Within RPBE, diffusion of Zr along the Cu(111)–α-Al$_{2}$O$_{3}$(0001) coincidence boundary, Al$_{2}$O$_{3}$ being Al-terminated (matched at 13:4 surface cells, rotated by 13.9°, Al2O3 strained by -4.2% and -4.2%) (remark: the same calculation in r2SCAN missed its lab check; an idealized interface; metastable, as the host can rebuild around the defect; the cell's two interfaces act on each other across the thin layer) is found to have a migration barrier of the Zr interstitial or interstitialcy (along [-101]) of 1.36 eV and a migration barrier of the Zr interstitial or interstitialcy (along [1-21]) of 1.36 eV.